Simulation summary

Compound	System	Functional	Remark	Shortest F-Ir distance (adsorbate F, surface Ir) [Å]	Length of the longest Ir-F bond within the adsorbed species [Å]
IrF6 on Ir(211) with 7.3 preadsorbed O atoms per nm²	1.09 nm² cell	rev-vdW-DF2	the layer rearranges into a higher form than its reference, and a lower one may exist	2.15	2.02